First-principles data

PBEsol run on PdNi3 (Imm2), spins ferromagnetic finished: cell volume per atom = 11.6 Å^3/atom